## WGeSi in Cm
r²SCAN results
N(E) within ~0.4 eV of E_F: 0.151 states/eV per atom

## intermetallic LiPd2Sn in Fm-3m, Pd-site Pt, 1 out of 16
GGA-PBE results
N(E) within ~0.4 eV of E_F: 0.410 states/eV per atom

## tetragonal SrC2 in I4/mmm, (1 1 0) surface, t_film = 8.7 Å
r²SCAN results
electron affinity χ: 2.69 eV

## beta-quartz GeO2 in P6222
HSE06@PBE results
calculated E_gap: 5.13 eV
experiment: GeO2 (rutile, P42/mnm): band gap = 4.68 eV